Computed values

GaAs in F-43m, substitutional Mn on the Ga site at the Ga-core vacancy-type Frank partial, b = 1/3⟨111⟩, line direction ⟨110⟩, stacking fault on (111), lowest-energy core structure found, one defect per 16.0 Å of dislocation line; HSE06 on r2SCAN geometries (remark: the same calculation in r2SCAN missed its lab check in Si); binding energy to the dislocation (positive if they attract, charge 0): 0.83 eV
ordered Mg0.5Zn0.5Se in P-4m2, P incorporated on the Mg sublattice (P(Mg)), ordered alloy; r2SCAN+rVV10; Bader charge of the P atom (defect charge +3): 0.55 e; Bader charge of the P atom (defect charge +2): 0.49 e; Bader charge of the P atom (defect charge +1): 0.49 e; Bader charge of the P atom (defect charge 0): 0.22 e; Bader charge of the P atom (defect charge -1): -0.13 e
non-crystalline In-Ga oxide of metal composition In:Ga = 1:5, Ga atom (bonded to 4 O; 3.73 Å from the defect) at an O vacancy (charge 0; the missing O was bonded to 3 Ga; nearest metals Ga at 1.5 Å, Ga at 1.6 Å, Ga at 2.3 Å, In at 3.5 Å and Ga at 3.7 Å); LAK on r2SCAN geometries (remark: such values missed their lab check; a learned potential made the glass); quadrupole coupling C_Q of ⁷¹Ga: -18.2 MHz
the reaction Ni(tmeda)Cl2* → Ni(CH3N(CH2)CH2CH2N(CH3)CH3)Cl2* + H* on Ni/Si-terminated NiSi(111) precovered with 2.6 H per nm², 1.54 nm² cell, tmeda: tetramethylethylenediamine; harmonic transition-state theory on r2SCAN+rVV10//rev-vdW-DF2 (remark: the same calculation in rev-vdW-DF2 missed its lab check on clean surfaces' barriers; an adsorbed state may be short-lived; only an estimate, as no saddle converged; may be too fast, as any rise to the separated fragments isn't counted; may be bound too weakly, as this method favours another spin); log10 of the forward rate constant in s⁻¹ (200 °C): -12.9; log10 of the forward rate constant in s⁻¹ (300 °C): -8.3; log10 of the forward rate constant in s⁻¹ (400 °C): -5.0
amorphous 1:1:4 indium-gallium-zinc oxide, O atom (bonded to 1 In and 3 Zn; 3.65 Å from the defect) at interstitial H (charge -1; as a hydroxyl; nearest metals Zn at 2.5 Å, In at 2.6 Å, Zn at 2.9 Å, In at 2.9 Å and Zn at 3.4 Å); DFT-r2SCAN (remark: such values missed their lab check; a learned potential made the glass; metals trap two of the electrons, and in HSE06 such forms are almost never as stable as charge +1; includes a lasting rearrangement of the glass); quadrupole coupling C_Q of ¹⁷O: 1.35 MHz; field-gradient asymmetry η: 0.61
interstitial oxygen near the interface between amorphous HfO2 and monolayer MoS2, 0.2 Å into the monolayer MoS2 from interface 2, bonded to 1 Hf + 1 S at charge 0, bonded to 1 H + 2 Hf at charge -2; HSE06+D3(BJ) (remark: one site in one model); net spin moment (charge state -1): 1 μB; length of the O atom's shortest bond, to S (charge state -1): 1.490 Å; intrinsic atomic orbital (IAO) charge of the O atom (charge state -1): -0.84 e; largest Hirshfeld spin of one atom, on Mo (charge state -1): 0.44 μB
thermal ALD of CuAl on Al/Cu-terminated η2-CuAl(001) (axes b < c < a) from Cu(hfac)(vtms), then AlH3(N(CH3)3), doses: 10 Pa for 2 s then 100 Pa for 10 s, with 5 s purges, hfac: hexafluoroacetylacetonate, vtms: vinyltrimethylsilane, SiC5H12; a mean-field microkinetic model on r2SCAN+rVV10//rev-vdW-DF2 (worse than guessing on published processes) (remark: this model missed its lab check; the precursor already loosens a ligand as it lands; the model has no sink for the precursor's carbon, so any that stays limits growth; some by-products' volatility is assumed; saturation is unsure, as dense layers rebuild the surface; the cycles deposit an excess of the co-reactant's metal, off the film's composition, with solid Al2O3 favoured; the co-reactant alone keeps depositing its own metal); net Al growth per cycle (400 °C): 3.2e+06 atoms/nm²; net Cu growth per cycle (400 °C): 0.73 atoms/nm²
atomic I adsorbed on Si-terminated CoSi2(111) precovered with 5.4 Co per nm², 1.12 nm² cell; optB88-vdW//rev-vdW-DF2 (remark: the same calculation in rev-vdW-DF2 missed its lab check on clean surfaces); adsorption energy (negative if bound): -3.11 eV; change in adsorption energy from the clean surface (positive if weaker): -0.65 eV
ZnSe in F-43m, under uniaxial tension along [111], all other stress components relaxed; DFT-r2SCAN; shortest Zn-Se distance (among the unstrained crystal's neighbours, at the highest stress): 2.46 Å; longest Zn-Se distance (among the unstrained crystal's neighbours, at the highest stress): 2.75 Å
bare (110) surface of rutile GeO2, etch step Cl2(g) → Cl (on 1 Ge) + Cl (on 1 O) (Cl2 breaking its Cl-Cl bond), simulation cell of 1.07 nm²; HSE06-D3(BJ)//r2SCAN+rVV10 (remark: not checked against measurements; sensitive to the slab's thickness); adsorption energy before reaction (negative if bound): -0.53 eV; reaction energy (from the separated reactants to the product): -0.67 eV
amorphous GaF3, reaction Ga(C2H5)* + 2 F* → Ga vacancy + GaF2(C2H5)(g) at a top Ga atom (originally bonded to 5 F), surface area of 1.39 nm² per cell; rev-vdW-DF2//r2SCAN+rVV10 (remark: not checked against measurements; one site of one small amorphous model); desorption energy of the etch product: 2.76 eV
adsorbed CF2CCHC(CF2)OH on θ-CuAl2(101) with mixed Al/Cu termination; RPBE//rev-vdW-DF2 (remark: the same calculation in rev-vdW-DF2 missed its lab check on binding energies); harmonic free energy of adsorption at 10 Pa (200 °C): 0.60 eV; harmonic free energy of adsorption at 10 Pa (300 °C): 0.91 eV; harmonic free energy of adsorption at 10 Pa (400 °C): 1.22 eV
(111) surface of germanium with one H atop every top-layer Ge atom, etch step I(g) → I (on the site's own Ge), with none of the surface's bonds parted (the first reaction of I• near the Ge-Ge back bond of (*Ge)3GeI), surface area of 1.25 nm² per cell; HSE06-D3(BJ)//r2SCAN+rVV10 (remark: this method missed its lab check on barriers; a barrierless path may exist; a lower path may exist; another bond may react more easily; its electronic state is in doubt; semilocal DFT tends to lower or remove radicals' barriers; the saddle may be that of another motion); activation barrier (from the adsorbed state): 0.54 eV
amorphous 1:2:1 indium-gallium-zinc oxide, metal atom (of those within 4 Å) whose 1s level changes most at interstitial H (charge +1); HSE06 ΔSCF on r2SCAN geometries (remark: not checked against measurements; a learned potential made the glass; some sites include a lasting rearrangement of the glass); scatter (1σ) of the core-level Ga 2p binding-energy shift (over 9 sites where that is Ga): 0.34 eV; scatter (1σ) of the core-level In 3d binding-energy shift (over 10 sites where that is In): 0.37 eV; scatter (1σ) of the core-level Zn 2p binding-energy shift (over 13 sites where that is Zn): 0.33 eV
non-crystalline In-Ga oxide of metal composition In:Ga = 1:2, Ga atom (bonded to 4 O; 2.37 Å from the defect) at interstitial H (charge -1; as a hydroxyl; nearest metals Ga at 2.4 Å, In at 2.6 Å, Ga at 2.7 Å, Ga at 2.8 Å and Ga at 3.1 Å); DFT-r2SCAN (remark: not checked against measurements; a learned potential made the glass; metals trap two of the electrons, and in HSE06 such forms are almost never as stable as charge +1; includes a lasting rearrangement of the glass; without the cell's charged background, about 0.2 eV higher per unit of positive charge; with the core hole its sign may differ); initial-state Ga 1s binding-energy shift (relative to its element's mean in the defect-free film): -0.02 eV; initial-state Ga 1s binding-energy shift (relative to the same atom without the defect): 0.07 eV
zinc-blende InP in F-43m, Rh on In's site, net spin 2 μB at charge 0 and 3 μB at charge -1; HISS + one-dimensional multiphonon theory with HSE06 coupling (remark: the spin is unsure; from an extrapolated curve; other routes probably dominate; such values missed their lab check badly, and real capture can be far faster); direct multiphonon capture cross-section at 300 K (hole capture at charge -1): 9.6e-18 cm²
rutile TiO2, Fe incorporated on the Ti sublattice (Fe(Ti)), spin-polarized, total moment 4 μB at charge state 0 and 5 μB at charge state -1; DD-r2SCAN (remark: depends on the cell's size; from an extrapolated curve; such barriers missed their lab check, and real ones can be far lower); classical capture barrier from the configuration-coordinate curves (electron capture at charge 0): 0.39 eV; Marcus capture barrier (electron capture at charge 0): 0.56 eV
monoclinic HfO2 in P21/c, S on O's site next to Sr on Hf's site, charge -1, spin 1/2, on the O site with 3 Hf at a mean 2.08 Å, about C1 symmetry, nucleus: Hf with 6 O at 2.02 to 2.21 Å and 1 S at 2.49 Å, 2.49 Å from the atom with the most spin; DFT-HSE06 (remark: this charge is never the stable one; the isotropic part lacks core polarization); principal ¹⁷⁷Hf hyperfine value (smallest in size): -10.9 MHz; principal ¹⁷⁷Hf hyperfine value (middle in size): -12.0 MHz; principal ¹⁷⁷Hf hyperfine value (largest in size): -13.5 MHz
non-crystalline In-Zn oxide of metal composition In:Zn = 1:2, O atom (bonded to 1 In and 3 Zn; 2.95 Å from the defect) at an O vacancy holding one H (charge +1; as H on metal; the missing O was bonded to 2 In and 1 Zn; nearest metals Zn at 1.8 Å, In at 2.0 Å, In at 2.3 Å, In at 3.2 Å and Zn at 3.5 Å); DFT-r2SCAN (remark: such values missed their lab check; a learned potential made the glass); quadrupole coupling C_Q of ¹⁷O: 2.75 MHz; field-gradient asymmetry η: 0.83
a-Si2N2O, reaction Si-O + CH3OH → Si-OCH3 + H-O of one molecule with one Si-O bond, for one representative 1.61 Å Si–O bond, attacked Si coordinated by 3 O and 1 N, leaving O by 2 Si, Si–O–Si angle 114°; rev-vdW-DF2 on r2SCAN+rVV10 geometries (remark: the same calculation in r2SCAN+rVV10 missed its lab check on reaction energies; a learned potential made the glass; the attacked bond doesn't fully break); reaction energy (from the free gas and the empty glass, negative if favourable): 2.34 eV
transition state for O diffusion into Ru(10-10), θ_O = 4.3 nm⁻² (3 atoms/cell), least-bound adatom between its lowest on-surface minimum and its lowest subsurface minimum at depth ≤ 2.15 Å, rest of the adlayer still adsorbed; rev-vdW-DF2 (remark: the saddle leads to a state with another adatom moved); largest displacement of a host atom (in the cell, from all its O atoms together): 1.14 Å; strain energy of the host lattice (in the cell, from all its O atoms together): 2.45 eV
otherwise H-covered Si(110), those unreacted Si-H bonds that were held in place (9 per cell) around the step GeH4(g) → GeH3* + H* (at two bonded surface atoms (bare Ge and bare Ge)), 1.3 nm² cell; finite-field PBEsol (remark: not checked against measurements; the product may have lower forms; each bond is taken as a local mode); summed infrared intensity of their stretches (after the step, field normal to the surface): 55 km/mol
elementary step Ru(CH2C(CH)CH2)(CO)3* → Ru(CO)3* + CH2C(CH)CH2* over Al–Ru-terminated RuAl(110); harmonic transition-state theory on r2SCAN+rVV10//rev-vdW-DF2 (remark: the same calculation in rev-vdW-DF2 missed its lab check on barriers; the barrier may be far too high, as the path may not begin at the reactant's lowest pose; the slab's lower magnetic state isn't used); log10 of the backward rate constant in s⁻¹ (300 °C, per site at unit coverages): 8.7
interstitial H near the HfO2–GaAs(001) interface (Ga-terminated GaAs), 2.5 Å into the GaAs from interface 2, the lower cation-terminated (001) face of GaAs against HfO2, bonded to 1 As at charge +1, bonded to 1 Ga at charge -1; DFT-r2SCAN (remark: one site in one model; its depth differs with its charge; the same calculation in HSE06 missed its lab check); effective correlation energy U (charge 0): -0.33 eV